Calculated properties

We ran SCAN on Ge substituting for N in ScInN2 [R-3m] (1 in 14) (remark: doubtful) and found that its net spin magnetic moment per cell is 0.997 μ_B. We ran HSEsol on a neutral H vacancy in Mn2NH [R-3m, No. 166] (supercell of 28 atoms) and found that its net spin magnetic moment per cell is 43.68 μ_B and its largest local magnetic moment (spin contribution) is 2.948 μ_B. We ran DFT-PBE on a neutral Cu-on-Se antisite in chalcopyrite CuGaSe2 [I-42d] (32-atom cell) (remark: doubtful: the moment doesn't fit the electron count, so bands are partly filled on this k-mesh) and found that its net spin magnetic moment per cell is 0.666 μ_B and its largest local magnetic moment (spin contribution) is 0.077 μ_B. When a S-for-P substitution in TiPI [P3m1, No. 156] (site fraction 1/9) is calculated with optB88-vdW, the net spin magnetic moment per cell is 0.989 μ_B and the largest local magnetic moment (spin contribution) is 0.163 μ_B. We ran DFT-r2SCAN on a neutral B vacancy in zircon-type BNbO4 (supercell of 36 atoms) (remark: doubtful: the moment doesn't fit the electron count, so bands are partly filled on this k-mesh) and found that its net spin magnetic moment per cell is 2.882 μ_B and its largest local magnetic moment (spin contribution) is 0.524 μ_B. We ran DFT (LDA) on a N-for-O substitution in TaK2SbO6 [Fm-3m, No. 225] (site fraction 1/24) and found that its net spin magnetic moment per cell is 1 μ_B and its largest local magnetic moment (spin contribution) is 0.563 μ_B. When an Ag-for-Pd substitution in PdSeO4 [C2/c, No. 15] (25% Ag-doped) is calculated with rSCAN, the net spin magnetic moment per cell is 1 μ_B and the largest local magnetic moment (spin contribution) is 0.432 μ_B. When an O-for-N substitution in 2H-AlN (25% O-doped) is calculated with B3LYP (remark: doubtful), the net spin magnetic moment per cell is 0.440 μ_B and the largest local magnetic moment (spin contribution) is 0.062 μ_B. When a N-for-O substitution in Cu2SrO2 [I41/amd, No. 141] (25% N-doped) is calculated with PBE+D3 (remark: doubtful: the moment doesn't fit the electron count, so bands are partly filled on this k-mesh), the net spin magnetic moment per cell is 0.882 μ_B and the largest local magnetic moment (spin contribution) is 0.262 μ_B. When Ge substituting for As in In2Al2N3As [Pm] (1 in 4) is calculated with DFT-PBEsol (remark: doubtful), the net spin magnetic moment per cell is 0.184 μ_B and the largest local magnetic moment (spin contribution) is 0.044 μ_B. When a neutral Sr vacancy in Ca2SrF6 [I4/mmm, No. 139] (supercell of 36 atoms) is calculated with DFT-PBE, the net spin magnetic moment per cell is 2 μ_B and the largest local magnetic moment (spin contribution) is 0.181 μ_B. When Nb substituting for Ti (site 2 of 2) in HfZrTi2O8 [P2] (1 in 4) is calculated with DFT-r2SCAN, the net spin magnetic moment per cell is 1 μ_B and the largest local magnetic moment (spin contribution) is 0.420 μ_B. We ran SCAN on a neutral As vacancy (site 2 of 2) in Ga3PAs2 [P3m1, No. 156] (supercell of 24 atoms) (remark: doubtful: the moment doesn't fit the electron count, so bands are partly filled on this k-mesh) and found that its net spin magnetic moment per cell is 0.556 μ_B and its largest local magnetic moment (spin contribution) is 0.047 μ_B. We ran r²SCAN+rVV10 on a neutral Zn vacancy (site 6 of 6) in MgZn3O4 [P3m1] (48-atom cell) (remark: doubtful: the moment doesn't fit the electron count, so bands are partly filled on this k-mesh) and found that its net spin magnetic moment per cell is 1.739 μ_B and its largest local magnetic moment (spin contribution) is 0.362 μ_B. When N substituting for O (site 7 of 8) in Zr2MoWO10 [Cm] (5% N) is calculated with DFT-PBEsol, the net spin magnetic moment per cell is 1 μ_B and the largest local magnetic moment (spin contribution) is 0.413 μ_B. When a N-for-O substitution (site 1 of 4) in SnSiO4 [P21, No. 4] (site fraction 1/16) is calculated with DFT-r2SCAN, the net spin magnetic moment per cell is 1 μ_B and the largest local magnetic moment (spin contribution) is 0.619 μ_B. We ran DFT-PBE on a neutral Si vacancy (site 3 of 4) in SnSi4C5 [P3m1, No. 156] (supercell of 30 atoms) (remark: doubtful: the moment doesn't fit the electron count, so bands are partly filled on this k-mesh) and found that its net spin magnetic moment per cell is 1.679 μ_B and its largest local magnetic moment (spin contribution) is 0.725 μ_B. We ran DFT-PBEsol on a N-for-O substitution (site 1 of 6) in Zr3HfO8 [Amm2, No. 38] (12.5% N-doped) and found that its net spin magnetic moment per cell is 1 μ_B and its largest local magnetic moment (spin contribution) is 0.230 μ_B. We ran RPBE on a neutral Sb vacancy (site 2 of 3) in Ga6PAs2Sb3 [Pm, No. 6] (supercell of 24 atoms) (remark: doubtful) and found that its net spin magnetic moment per cell is 0.291 μ_B and its largest local magnetic moment (spin contribution) is 0.069 μ_B. When Ge substituting for As in In2GaP2As [P3m1] (1 in 4) is calculated with DFT-PBE (remark: doubtful), the net spin magnetic moment per cell is 0.186 μ_B and the largest local magnetic moment (spin contribution) is 0.026 μ_B. We ran DFT-r2SCAN on a neutral Mn vacancy (site 2 of 2) in Cr2MnO4 [F-43m, No. 216] (supercell of 28 atoms) and found that its net spin magnetic moment per cell is 27 μ_B and its largest local magnetic moment (spin contribution) is 3.911 μ_B. We ran vdW-DF on a Zr-for-La substitution (site 4 of 5) in YLa5O9 [P3m1, No. 156] (site fraction 1/15) (remark: doubtful: the moment doesn't fit the electron count, so bands are partly filled on this k-mesh) and found that its net spin magnetic moment per cell is 0.750 μ_B and its largest local magnetic moment (spin contribution) is 0.127 μ_B. We ran WC on a neutral In vacancy (site 2 of 2) in Cu4In3GaO8 [P-3m1] (48-atom cell) and found that its net spin magnetic moment per cell is 3 μ_B and its largest local magnetic moment (spin contribution) is 0.272 μ_B. When a neutral Ga vacancy (site 2 of 3) in Ga3In3As5Sb [P3m1, No. 156] (supercell of 36 atoms) is calculated with DFT-r2SCAN (remark: doubtful: the moment doesn't fit the electron count, so bands are partly filled on this k-mesh), the net spin magnetic moment per cell is 0.771 μ_B and the largest local magnetic moment (spin contribution) is 0.049 μ_B. When a B-for-Si substitution in orthorhombic MgSiN2 (12.5% B-doped) is calculated with DFT-PBEsol, the net spin magnetic moment per cell is 0.978 μ_B and the largest local magnetic moment (spin contribution) is 0.172 μ_B. When a Te-for-Cl substitution in α-BeCl2 [Ibam, No. 72] (12.5% Te-doped) is calculated with r²SCAN+D3(BJ), the net spin magnetic moment per cell is 1 μ_B and the largest local magnetic moment (spin contribution) is 0.492 μ_B. When a neutral S-on-Sn antisite in SnPb3S4 [P4/mmm, No. 123] (supercell of 32 atoms) is calculated with DFT-PBEsol (remark: doubtful: the moment doesn't fit the electron count, so bands are partly filled on this k-mesh), the net spin magnetic moment per cell is 1.761 μ_B and the largest local magnetic moment (spin contribution) is 1.250 μ_B. When a Tl-for-Cd substitution in pyrochlore Ta2Cd2O7 (site fraction 1/8) is calculated with DFT-PBEsol (remark: doubtful: the moment doesn't fit the electron count, so bands are partly filled on this k-mesh), the net spin magnetic moment per cell is 0.887 μ_B and the largest local magnetic moment (spin contribution) is 0.241 μ_B. We ran DFT-PBEsol on a neutral O interstitial in CrNaO2 [C2/m, No. 12] (supercell of 32 atoms) and found that its net spin magnetic moment per cell is 0.000 μ_B and its largest local magnetic moment (spin contribution) is 2.678 μ_B. When a neutral Ge vacancy in MgGa2GeN4 [I-4] (40-atom cell) is calculated with DFT (LDA), the net spin magnetic moment per cell is 4 μ_B and the largest local magnetic moment (spin contribution) is 0.859 μ_B. When a neutral Mg-on-Sn antisite in SnMg2SiO6 [R3, No. 146] (supercell of 40 atoms) is calculated with DFT (LDA), the net spin magnetic moment per cell is 2 μ_B and the largest local magnetic moment (spin contribution) is 0.229 μ_B. We ran DFT-r2SCAN on a neutral Al-on-P antisite in AlPO4 [I-4, No. 82] (-1% biaxial strain in the (001) plane, 30-atom supercell) and found that its net spin magnetic moment per cell is 2 μ_B and its largest local magnetic moment (spin contribution) is 0.394 μ_B.